We ran HSE06+SOC on BiAsS<sub>3</sub> (Pnma) and found that its relaxation-time-normalized electrical conductivity of the undoped crystal parallel to the a axis at 900 K is 0.0031 ×10¹⁸ per Ω m s, its relaxation-time-normalized electrical conductivity of the undoped crystal parallel to the b axis at 900 K is 0.0098 ×10¹⁸ per Ω m s and its σ<sub>c</sub>/τ (undoped, 900 K) is 0.0018 ×10¹⁸ per Ω m s.
When CsSb<sub>2</sub>S<sub>4</sub> (P-1) is calculated with r²SCAN+SOC, the intrinsic σ/τ along the most conductive axis at 900 K is 0.0019 ×10¹⁸ per Ω m s, the electrical conductivity divided by relaxation time (undoped, second-best conducting axis, 900 K) is 0.00060 ×10¹⁸ per Ω m s and the undoped electrical conductivity over relaxation time along the third principal axis at 900 K is 0.00032 ×10¹⁸ per Ω m s.
When KSmTe<sub>2</sub> (potassium samarium telluride) (R-3m) is calculated with HSE06, the relaxation-time-normalized electrical conductivity of the undoped crystal parallel to the a axis at 900 K is 0.00014 ×10¹⁸ per Ω m s and the σ<sub>c</sub>/τ (undoped, 900 K) is 4.2e-05 ×10¹⁸ per Ω m s.
When In2Te5 (C2/m) is calculated with r²SCAN+SOC (remark: The undoped crystal's own electrons and holes change the coefficient by 10 μV/K or more up to 10¹⁹ per cm³ at 900 K, and the second set's often at heavier doping and lower temperature too. Those values hang on the gap, and on giving electrons and holes the same relaxation time. r2SCAN usually makes a gap too narrow. HSE06 gives these bands a gap of 1.07 eV), the undoped conductivity σ divided by scattering time τ at 600 K is 0.0023 ×10¹⁸ per Ω m s and the undoped conductivity σ divided by scattering time τ at 900 K is 0.064 ×10¹⁸ per Ω m s.
When ordered Hg<sub>0.2</sub>Cd<sub>0.8</sub>S (R3m) is calculated with HSE06+SOC, the undoped conductivity σ divided by scattering time τ at 900 K is 0.00042 ×10¹⁸ per Ω m s.
When RuAsP (Pmn2<sub>1</sub>) is calculated with r²SCAN+SOC (remark: The undoped crystal's own electrons and holes change the coefficient by 10 μV/K or more up to 10¹⁸ per cm³ at 600 K and up to 10¹⁹ at 900 K, and the second set's often at heavier doping and lower temperature too. Those values hang on the gap, and on giving electrons and holes the same relaxation time. r2SCAN usually makes a gap too narrow. HSE06 gives these bands a gap of 0.98 eV), the σ<sub>c</sub>/τ (undoped, 300 K) is 2.6e-05 ×10¹⁸ per Ω m s, the σ<sub>c</sub>/τ (undoped, 600 K) is 0.026 ×10¹⁸ per Ω m s and the σ<sub>c</sub>/τ (undoped, 900 K) is 0.37 ×10¹⁸ per Ω m s.
When tetragonal silver indium sulfide is calculated with r²SCAN+SOC (remark: The undoped crystal's own electrons and holes change the coefficient by 10 μV/K or more up to 10¹⁸ per cm³ at 900 K, and the second set's often at heavier doping and lower temperature too. Those values hang on the gap, and on giving electrons and holes the same relaxation time. r2SCAN usually makes a gap too narrow. HSE06 gives these bands a gap of 1.48 eV), the relaxation-time-normalized electrical conductivity of the undoped crystal parallel to the a axis at 600 K is 0.0016 ×10¹⁸ per Ω m s, the relaxation-time-normalized electrical conductivity of the undoped crystal parallel to the a axis at 900 K is 0.044 ×10¹⁸ per Ω m s, the σ<sub>c</sub>/τ (undoped, 600 K) is 0.0017 ×10¹⁸ per Ω m s and the σ<sub>c</sub>/τ (undoped, 900 K) is 0.047 ×10¹⁸ per Ω m s.
When ordered SbTe<sub>0.5</sub>S<sub>2.5</sub> (Cmcm) is calculated with r²SCAN+SOC (remark: The undoped crystal's own electrons and holes change the coefficient by 10 μV/K or more up to 10¹⁹ per cm³ at 600 K and up to 10²⁰ at 900 K, and the second set's often at heavier doping and lower temperature too. Those values, of which some even have their sign reversed, hang on the gap, and on giving electrons and holes the same relaxation time. r2SCAN usually makes a gap too narrow. HSE06 gives these bands a gap of 0.65 eV), the undoped conductivity σ divided by scattering time τ at 300 K is 0.0021 ×10¹⁸ per Ω m s, the undoped conductivity σ divided by scattering time τ at 600 K is 0.35 ×10¹⁸ per Ω m s and the undoped conductivity σ divided by scattering time τ at 900 K is 2.4 ×10¹⁸ per Ω m s.
When SnSe<sub>2</sub> (tin diselenide) (Fd-3m) is calculated with r²SCAN+SOC (remark: The undoped crystal's own electrons and holes change the coefficient by 10 μV/K or more up to 10¹⁹ per cm³ at 600 K and up to 10²⁰ at 900 K, and the second set's often at heavier doping and lower temperature too. Those values, of which some even have their sign reversed, hang on the gap, and on giving electrons and holes the same relaxation time. r2SCAN usually makes a gap too narrow. HSE06 gives these bands a gap of 0.92 eV), the undoped conductivity σ divided by scattering time τ at 300 K is 0.00012 ×10¹⁸ per Ω m s, the undoped conductivity σ divided by scattering time τ at 600 K is 0.087 ×10¹⁸ per Ω m s and the undoped conductivity σ divided by scattering time τ at 900 K is 0.96 ×10¹⁸ per Ω m s.
When HgZn<sub>2</sub>Se<sub>3</sub> (mercury zinc selenide) (Cc) is calculated with r²SCAN+SOC (remark: The undoped crystal's own electrons and holes change the coefficient by 10 μV/K or more up to 10¹⁸ per cm³ at 900 K, and the second set's often at heavier doping and lower temperature too. Those values hang on the gap, and on giving electrons and holes the same relaxation time. r2SCAN usually makes a gap too narrow. HSE06 gives these bands a gap of 1.32 eV), the undoped conductivity σ divided by scattering time τ at 600 K is 0.0015 ×10¹⁸ per Ω m s and the undoped conductivity σ divided by scattering time τ at 900 K is 0.038 ×10¹⁸ per Ω m s.
When TeS2 (C2) is calculated with HSE06+SOC, the intrinsic σ/τ along the most conductive axis at 900 K is 0.00024 ×10¹⁸ per Ω m s, the electrical conductivity divided by relaxation time (undoped, second-best conducting axis, 900 K) is 0.00022 ×10¹⁸ per Ω m s and the undoped electrical conductivity over relaxation time along the third principal axis at 900 K is 7.5e-05 ×10¹⁸ per Ω m s.
We ran r²SCAN+SOC on LiAg<sub>3</sub>O<sub>2</sub> (lithium silver oxide) (Ibam) (remark: The undoped crystal's own electrons and holes change the coefficient by 10 μV/K or more up to 10¹⁸ per cm³ at 900 K, and the second set's often at heavier doping and lower temperature too. Those values hang on the gap, and on giving electrons and holes the same relaxation time. r2SCAN usually makes a gap too narrow. HSE06 gives these bands a gap of 1.83 eV) and found that its relaxation-time-normalized electrical conductivity of the undoped crystal parallel to the a axis at 600 K is 0.00026 ×10¹⁸ per Ω m s, its relaxation-time-normalized electrical conductivity of the undoped crystal parallel to the a axis at 900 K is 0.012 ×10¹⁸ per Ω m s, its relaxation-time-normalized electrical conductivity of the undoped crystal parallel to the b axis at 600 K is 0.00020 ×10¹⁸ per Ω m s, its relaxation-time-normalized electrical conductivity of the undoped crystal parallel to the b axis at 900 K is 0.011 ×10¹⁸ per Ω m s, its σ<sub>c</sub>/τ (undoped, 600 K) is 0.00037 ×10¹⁸ per Ω m s and its σ<sub>c</sub>/τ (undoped, 900 K) is 0.018 ×10¹⁸ per Ω m s.
We ran HSE06+SOC on La2Ag2O2TeSe (P4mm) and found that its relaxation-time-normalized electrical conductivity of the undoped crystal parallel to the a axis at 900 K is 4.4e-05 ×10¹⁸ per Ω m s and its σ<sub>c</sub>/τ (undoped, 900 K) is 2.6e-05 ×10¹⁸ per Ω m s.
When Li2BaSi (Pmmn) is calculated with r²SCAN+SOC (remark: The undoped crystal's own electrons and holes change the coefficient by 10 μV/K or more up to 10²⁰ per cm³ at 300 K, up to 10²⁰ at 600 K and up to 10²⁰ at 900 K, and the second set's often at heavier doping and lower temperature too. Those values hang on the overlap, and on giving electrons and holes the same relaxation time. r2SCAN can close a real gap. HSE06 gives these bands no gap), the relaxation-time-normalized electrical conductivity of the undoped crystal parallel to the a axis at 300 K is 19 ×10¹⁸ per Ω m s, the relaxation-time-normalized electrical conductivity of the undoped crystal parallel to the a axis at 600 K is 23 ×10¹⁸ per Ω m s, the relaxation-time-normalized electrical conductivity of the undoped crystal parallel to the a axis at 900 K is 27 ×10¹⁸ per Ω m s, the relaxation-time-normalized electrical conductivity of the undoped crystal parallel to the b axis at 300 K is 8.0 ×10¹⁸ per Ω m s, the relaxation-time-normalized electrical conductivity of the undoped crystal parallel to the b axis at 600 K is 9.5 ×10¹⁸ per Ω m s and the relaxation-time-normalized electrical conductivity of the undoped crystal parallel to the b axis at 900 K is 12 ×10¹⁸ per Ω m s.
When Mg<sub>2</sub>Al<sub>2</sub>Se<sub>5</sub> (magnesium aluminum selenide) (P-3m1) is calculated with r²SCAN+SOC, the undoped conductivity σ divided by scattering time τ at 900 K is 0.00013 ×10¹⁸ per Ω m s.
We ran HSE06+SOC on Cu<sub>2</sub>CrS<sub>4</sub> (copper chromium sulfide) (I-42m) and found that its relaxation-time-normalized electrical conductivity of the undoped crystal parallel to the a axis at 600 K is 0.00023 ×10¹⁸ per Ω m s, its relaxation-time-normalized electrical conductivity of the undoped crystal parallel to the a axis at 900 K is 0.018 ×10¹⁸ per Ω m s, its σ<sub>c</sub>/τ (undoped, 600 K) is 4.9e-05 ×10¹⁸ per Ω m s and its σ<sub>c</sub>/τ (undoped, 900 K) is 0.0040 ×10¹⁸ per Ω m s.